DFT results

HSE06@PBE gives a two-dimensional crystal of 2H-gallium monosulfide (2 layers) an electron affinity of 3.63 eV.